The band of the Hf-N stretch of N bonded to two C and Hf (mixed with the rock of CH3 bonded to C; skeletal bend at N bonded to two C and Hf; 2 modes per cell) at the reacting site after the step Si-H* + Hf(NEtMe)4 → Si-Hf(NEtMe)3* + HNEtMe on H-passivated Si(111) surface with one H bonded to each top-layer Si (cell covering 1.2 square nanometres) was studied in r2SCAN+rVV10 (remark: the product may have lower forms), where its average bond length for the stretching mode equals 2.011 Å, its Cartesian harmonic force constant k coupling the two atoms along their bond equals 19.7 eV/Å² and its portion of the band attributable to the stated motion equals 30 %. Within rev-vdW-DF2, the band of the Si-O stretch of O bonded to Hf and Si (mixed with the Hf-O stretch of O bonded to Hf and Si; motion of the slab's own bonds; one mode per cell) at the reacting site before the step O-Hf(C5H5)(NMe2)2* → O-HfH(C5H5)(NMe2)* + MeN=CH2 (earlier: HfCp(NMe2)3 binds at O-H and loses NMe2 as HNMe2) on hydroxylated α-cristobalite SiO2(101) (single silanols, 4.9 OH/nm²) (cell covering 1.6 square nanometres) is found to have an average bond length for the stretching mode of 1.611 Å.